Calculated properties

| formula | space group | functional | volume [Å^3/atom] |
|---|---|---|---|
| Ti7Fe9O24 | P1, triclinic | r2SCAN+U | 10.5 |